First-principles data

BiPtI (space group Cmcm) | r2SCAN+rVV10 | density: 10.32 g/cm³ | energy of cohesion: 3.51 eV/atom | density of states at the Fermi level: 0.371 per eV per atom